First-principles data

compound	symmetry	system	theory	remark	result
CuAu-ordered AlGaN2	P-4m2	Ge substituting for N, 1 in 16	WC	-	total magnetic moment per cell 0.978 μB; maximum local spin moment 0.146 μB
MoSi3C4	P3m1	-	rev-vdW-DF2	doubtful: it includes the strain energy of another functional's geometry	formation enthalpy 0.02 eV atom⁻¹
marcasite-type FeP$_{2}$	Pnnm, No. 58	(010) facet, film thickness 14.1 Å	PBE	doubtful	EA 5.13 eV
C54-TiSi$_{2}$	-	(001) facet, film thickness 8.5 Å	PBEsol	-	D(E) averaged from about 0.2 eV below to about 0.2 eV above E$_{F}$ 0.775 states/eV per atom